ScAl3AsS3 (Immm) was studied in HSE (remark: doubtful: the cell and its end members may not have kept one structure), where its excess enthalpy over a mechanical mixture of I4/mmm Sc4AsS3 and I4/mmm Al4AsS3 equals 90.03 meV/atom. Sc2Al2AsS3 (Imm2) was studied in optB86b-vdW (remark: doubtful: it includes the strain energy of another functional's geometry), where its excess enthalpy over a mechanical mixture of I4/mmm Sc4AsS3 and I4/mmm Al4AsS3 equals 91.85 meV/atom.